First-principles data

r2SCAN meta-GGA run on GeSe, 2D slab (remark: doubtful: it relaxed to a cell whose proportions differ from the given one's by over 8%) finished: direction-averaged hole mass m_h (harmonic mean) = 0.326 mₑ
revPBE run on Au4NBr (space group P-43m) finished: formation energy = 0.60 eV atom⁻¹
HSE03 run on TiCs4GeCl12 (space group R-3m), at 2 GPa finished: calculated VBM–CBM gap = 3.30 eV
DFT (PBEsol) run on Mn (space group Im-3m) (remark: not the ground state) finished: net magnetic moment μ = 0.82 μB/atom
PBE+D3(BJ) run on PbO, 2D slab, +0.5% uniaxial strain along a shortest lattice vector finished: CBM depth below vacuum = 2.04 eV
HSE06@PBE run on Ga2PAs (space group Cm), -3% biaxial strain in the (100) plane finished: calculated minimum direct energy gap = 1.883 eV; vs experiment: GaP0.5As0.5 (alloy, F-43m): smallest direct gap 2.04 eV (polycrystal, 1e+17 carriers per cm³, 300 K, electroreflectance)
r²SCAN+D4 run on AgSO3 (space group P21/m) finished: calculated VBM–CBM gap = 1.64 eV
PET-OMAD-S (machine-learned potential) run on CoPdSi2 (space group P21/m) finished: V/N = 12.9 Å^3/atom